Calculated properties

Compound, Space group, Theory, Calculated Eg [eV]
In8Ge7O24(CO4), Cm, HSE, 3.65
MoTc2V, "Fm-3m, no. 225", r²SCAN, 0.00
Nb9Se16, "P-3m1, no. 164", vdW-DF-cx, 0.00
Be2MgN2, "P-3m1, no. 164", GW (G₀W₀@r2SCAN), 6.22
Sc3InO6, Ia-3, HSE, 4.70
O3RhSc, "P2_1/c, no. 14", HSE, 3.36
Mg2Mo3O8, P63mc, r2SCAN+U, 2.50
AcNbO4, I41/a, HSE, 6.04